Simulation summary

Formula, Space group, Method, CIE L*, a* value, CIE 1976 b* coordinate, Chroma in the CIE L*a*b* colour space
MgNiSn2, Cmmm, DFT (r2SCAN), 79, 2, -4, 5